Computed values

monoclinic Bi2CuRhO6 (P21/c, No. 14) / HSE / largest absolute integrated magnetization in any Cu atomic sphere 0.72 μB / largest absolute integrated magnetization in any Rh atomic sphere 0.49 μB
tetragonal Sr2CuPdO4 (P4/mmm, No. 123) / HSE / largest absolute integrated magnetization in any Cu atomic sphere 0.68 μB